First-principles data

At the r2SCAN+rVV10 level, LaInTe<sub>2</sub> (R3m) shows a calculated smallest direct gap including spin–orbit coupling (SOC) of 1.51 eV.
At the DFT (r2SCAN) level, Na<sub>5</sub>AgO<sub>4</sub> (C2/m) shows a mean Bader effective charge Q<sub>B</sub> of Na of 0.84 e, a mean Bader effective charge Q<sub>B</sub> of Ag of 0.94 e and a mean Bader effective charge Q<sub>B</sub> of O of -1.29 e.
According to DFT (r2SCAN), potassium orthosilicate (P2<sub>1</sub>/c) has a compression modulus of 39 GPa.
According to DFT (r2SCAN), MgAuAl4Ge2 (R-3m) has an absorptive part of the interband relative permittivity at 3 eV of 31 and an absorptive part of the interband relative permittivity at 5 eV of 7.7.